When an O atom (neighbours Ga at 1.85 Å (which has 4 O), Ga at 1.87 Å (4 O), In at 2.21 Å (5 O); 2.94 Å from the defect) at an O vacancy (charge 0; the missing O was bonded to 2 In and 1 Ga; nearest metals Ga at 1.8 Å, In at 1.8 Å, In at 2.7 Å, Ga at 2.9 Å and Zn at 3.3 Å) in amorphous InGaZnO4 of low density (5.53 g/cm³) is calculated with LAK ΔSCF on r2SCAN geometries (remark: not checked against measurements; a learned potential made the glass), the O 1s binding energy relative to the average for oxygen in the defect-free film is 0.16 eV.